Computed values

CsHgN3O6 in R3 (-1.5% biaxial strain in the (0001) plane) was studied in TASK, where its calculated smallest direct gap equals 2.665 eV. Within HSE12, trirutile Li2TiF6 (+2.4% biaxial strain parallel to (100)) (remark: doubtful: the cell may not be fully relaxed) is found to have a calculated smallest direct gap of 7.354 eV. Within hybrid DFT (HSE06), CsRbK4Cl6 in C2/m (fixed CsRbK4Br6 cell) is found to have a calculated smallest direct gap of 5.837 eV. C14H14N4O6 in P-1 (+1.2% uniaxial deformation along [010]) was studied in RS-DDH, where its calculated smallest direct gap equals 5.205 eV. AlIn2Se3 in P1 (+3.6% axial strain along [010] at fixed cross-section) was studied in PBEsol+D3, where its calculated smallest direct gap equals 0.627 eV. Within hybrid DFT (HSE06), La2GeI2 in R-3m (at 2 GPa) is found to have a calculated smallest direct gap of 0.652 eV. CsZnP in P-6m2 was studied in DFT (PBEsol), where its calculated smallest direct gap equals 0.847 eV. Within PBE0-1/3, Na2Mo2O7 in P-1 is found to have a calculated smallest direct gap of 6.449 eV, a shear modulus (Hill average) of 12.72 GPa, a Young's modulus (Hill average) of 34.79 GPa, a Poisson's ratio (Hill average) of 0.367, a longitudinal speed of sound in a polycrystal of 4.048 km/s and a transverse speed of sound in a polycrystal of 1.855 km/s. Within PBE0-1/3+SOC, NaIBr2 in R-3m is found to have a calculated smallest direct gap of 3.533 eV. Within mBEEF, NbVRu3Si2 in R3m is found to have a calculated smallest direct gap of 0.806 eV. In4Al2P5As in P3m1 (-0.8% biaxial strain parallel to (0001)) was studied in HSEsol, where its calculated smallest direct gap equals 1.478 eV. Within DFT (r2SCAN), LuBiC3N6 in R3 is found to have a calculated smallest direct gap of 3.289 eV. Within hybrid DFT (HSE06), SrTl2MoWO8 in R3m is found to have a calculated smallest direct gap of 4.914 eV. Within hybrid DFT (HSE06), RbLiPbF6 in P312 (fixed RbLiGeF6 cell) is found to have a calculated smallest direct gap of 5.908 eV. PbCd3SeTe3 in Pmm2 (-0.5% biaxial strain parallel to (001)) was studied in hybrid DFT (HSE06), where its calculated smallest direct gap equals 2.245 eV, its energy relative to the unstrained cell equals 0.234 meV/atom and its mean in-plane stress, positive in tension equals -0.158 GPa. Within evGW0@r²SCAN, Rb2Pb2AsP in R3m is found to have a calculated smallest direct gap of 0.675 eV.